Calculated properties

| formula | space group | theory | average electron effective mass [m0] |
|---|---|---|---|
| CaBi2O4 | Cm | r2SCAN meta-GGA | 3.80 |
| monoclinic K$_2$GeTeS$_2$ | C2/m | r2SCAN+rVV10 | 0.94 |
| triclinic C$_{22}$H$_{24}$N$_2$O$_{18}$ | P-1 | r2SCAN+rVV10 | 4.50 |
| rhombohedral CdGa$_4$Sb$_4$Se | R3m | r2SCAN+rVV10 | 0.05 |
| C20H22N2NiO10S2 | P-1 | r2SCAN+rVV10 | 4.80 |
| monoclinic Sc$_3$MoN$_4$ | P2/c | r2SCAN meta-GGA | 0.57 |
| apatite-type Ba$_5$V$_3$O$_{12}$F | - | r2SCAN meta-GGA | 14.00 |
| HgCr2O4 | Fd-3m | r2SCAN+U | 0.32 |
| TaS3 | P21/m | r2SCAN+rVV10 | 0.73 |
| orthorhombic BaSrH$_2$Se | Cmcm | r2SCAN meta-GGA | 0.47 |
| MgFeGaO4 | Imma | r2SCAN+U | 2.60 |
| triclinic C$_{10}$H$_{12}$AgF$_3$N$_2$O$_2$ | P-1 | r2SCAN+rVV10 | 12.00 |
| tetragonal Cs$_4$InSbCl$_{12}$ | P4/mmm | r2SCAN+rVV10 | 1.40 |
| monoclinic MgSbS$_2$Cl | C2/m | r2SCAN+rVV10 | 0.48 |
| B1 RaS | - | r2SCAN+rVV10 | 0.46 |
| orthorhombic BaGdAuTe$_3$ | Cmcm | r2SCAN+rVV10 | 0.68 |